Simulation summary

compound & space group & functional & remark & result \\
\hline
Li$_{2}$NaPBr$_{6}$ & R-3, rhombohedral & DFT (PBEsol) & - & hole effective mass (harmonic mean over directions) 2.516 m_0; Hill-averaged shear modulus G$_{H}$ 9.21 GPa; isotropic Young's modulus in the Voigt–Reuss–Hill (VRH) scheme 22.98 GPa; stiffness matrix element C11 41.12 GPa; stiffness matrix element C12 11.97 GPa \\
Co$_{3}$CdO$_{4}$ & P-4m2, tetragonal & DFT (PBEsol) & not the ground state & min. optical phonon freq. at Γ (imag. as negative) 46.53 1/cm \\